Computed values

We ran HSE06 on a 2D sheet of Mn2SSe2 (double layer, interlayer rotation 180°, Se at the S top site) and found that its WF is 5.90 eV.

When Ti3Nb3Si2 (Pmm2, #25) ((1,1) superlattice) is calculated with r2SCAN, the enthalpy of formation is -0.36 eV per atom.

When Cr4CoRh (F-43m, #216) ((1,1) superlattice) is calculated with PBEsol, the cell volume per atom is 11.5 Å^3/atom.

When ZrTiSi2 (Pmmm, #47) is calculated with WC, the enthalpy of formation is -0.59 eV per atom.

When FeReAu2Ga4 (Pmm2, #25) ((1,1) superlattice) is calculated with PET-OMat-S (machine-learned potential), the θD from elastic constants is 225.2 K.

When Na2Sr2ZnHgBi2 (P-4m2, #115) ((3,3) superlattice) is calculated with r2SCAN, the average electron effective mass is 0.21 m_e.

When LaAgIn3 (I4mm, #107) is calculated with HSE06, the enthalpy of formation is -0.46 eV per atom.

When CsKCAs2 (C2/m, #12) ((4,4) superlattice) is calculated with AM05 (remark: doubtful: it includes the strain energy of another functional's geometry), the enthalpy of formation is 0.07 eV per atom.

When Ta2Nb2Mn3Fe (Pmm2, #25) ((2,2) superlattice) is calculated with PBEsol, the net spin moment is 0.09 μ_B/atom.

When GaInSeS (P3m1) is calculated with rev-vdW-DF2, the enthalpy of formation is -0.57 eV per atom.

We ran PBEsol on NiCo3Al2 (P4/mmm) and found that its enthalpy of formation is -0.33 eV per atom.

When tetragonal BaO2 is calculated with r2SCAN (remark: doubtful: two programs disagree under PBEsol), the direction-averaged hole mass mh (harmonic mean) is 2.868 m_e.